Computed values

amorphous HfO2 with 6.7 OH per nm², surface O atom (bonded to Hf, and to Si of the adsorbate; accepting an H bond from O; 1.1 Å below the adsorbate-free surface's top heavy atom) beside reacted SiMeCl3 (split into CH3Cl2Si (on O) and Cl (on Hf)), coverage 0.84 per nm² / r²SCAN ΔSCF on r²SCAN+rVV10 geometries (remark: its lab check passed, but had no case like this; one small patch, and a learned potential made the glass; other products may be lower) / O 1s core-level binding energy (CLBE, from the surface's pre-adsorption vacuum level, aligned to one measured peak) 535.96 eV / XPS chemical shift of O 1s from the substrate component 1.61 eV / O 1s core-level shift excluding final-state screening, relative to the same line of the substrate 0.86 eV / relaxation contribution to the O 1s chemical shift with respect to the substrate peak 0.75 eV